Computed values

At the HSE06 ΔSCF on r²SCAN+rVV10 geometries level, an Al atom (bonded to 2 C, and to N of the surface) of intact adsorbed AlEt3 on bare AlN(10-10) (coverage 1.08 per nm²) (remark: its lab check passed, but had no case like this; partly dissociated, with a bond stretched by over 18%; its calibration, in a metal, may not carry over; at best metastable, as a reacted form is lower) shows a core-level Al 2p3/2 binding energy (from the vacuum level of the adsorbate-free surface, calibrated to one measured line) of 78.10 eV.